Q: What does r²SCAN+rVV10 give for C14H26N2O10 [P1]?
A: The enthalpy of formation is -0.53 eV atom⁻¹.

Task: estimate the r²SCAN+rVV10 result for MoW3Se2S6 [P-6m2].
Answer: enthalpy of formation -0.85 eV atom⁻¹

Task: estimate the r²SCAN result for AmBeRbF6 [P21/m].
Answer: enthalpy of formation -3.67 eV atom⁻¹

Q: What does r²SCAN+rVV10 give for MnCo2Te3 [P21/m]?
A: The enthalpy of formation is -0.17 eV atom⁻¹.

Q: What does r²SCAN give for Sc4SbAs3 [Cmmm]?
A: The enthalpy of formation is -1.45 eV atom⁻¹.

Task: estimate the r²SCAN result for Ru6MgSi5 [Immm].
Answer: enthalpy of formation -0.63 eV atom⁻¹

Q: What does r²SCAN give for HgLi2GeF8 [C2/m]?
A: The enthalpy of formation is -2.58 eV atom⁻¹.

Q: What does r²SCAN give for CoCr3Ta2 [R-3m]?
A: The enthalpy of formation is 0.02 eV atom⁻¹.

Task: estimate the r²SCAN+rVV10 result for plutonium sesquiselenide [Pnma].
Answer: enthalpy of formation -1.93 eV atom⁻¹

Q: What does r²SCAN give for Al4GaPt3Sr2 [P-4m2]?
A: The enthalpy of formation is -0.90 eV atom⁻¹.

Task: estimate the r²SCAN result for Cr3Mo3Ge2 [Pmm2].
Answer: enthalpy of formation -0.02 eV atom⁻¹

Q: What does r²SCAN+rVV10 give for PtBaSb2 [P2/m]?
A: The enthalpy of formation is -0.90 eV atom⁻¹.

Task: estimate the r²SCAN+U result for VSnMg30O32 [P4/mmm].
Answer: enthalpy of formation -2.90 eV atom⁻¹

Q: What does r²SCAN+U give for FeRbFr2F6 [Fm-3m]?
A: The enthalpy of formation is -2.92 eV atom⁻¹.

Q: What does r²SCAN give for Ir12Co3Cr [P4/mmm]?
A: The enthalpy of formation is -0.03 eV atom⁻¹.

Q: What does r²SCAN give for CaAsP [Cc]?
A: The enthalpy of formation is -0.85 eV atom⁻¹.

Q: What does r²SCAN give for InPt2Ti2 [P42/mnm]?
A: The enthalpy of formation is -0.87 eV atom⁻¹.

Q: What does r²SCAN give for TaNb2Co9 [R-3m]?
A: The enthalpy of formation is -0.04 eV atom⁻¹.

Q: What does r²SCAN+U give for ZnNiFeO9P2 [Pnma]?
A: The enthalpy of formation is -1.95 eV atom⁻¹.

Task: estimate the r²SCAN+rVV10 result for C24H20N6O2 [P-1].
Answer: enthalpy of formation -0.05 eV atom⁻¹

Task: estimate the r²SCAN result for AgNi4Sc [F-43m].
Answer: enthalpy of formation -0.27 eV atom⁻¹

Experiment gives MoF5 (C2/m) a formation enthalpy of -1387.4 kJ/mol (monoclinic, 298 K).
Q: What does r²SCAN+U+rVV10 give for molybdenum pentafluoride [C2/m]?
A: The enthalpy of formation is -2.62 eV atom⁻¹.

Task: estimate the r²SCAN+rVV10 result for PbGe3Se4 [Pm].
Answer: enthalpy of formation -0.30 eV atom⁻¹

Task: estimate the r²SCAN result for CaMoON2 [P1].
Answer: enthalpy of formation -1.46 eV atom⁻¹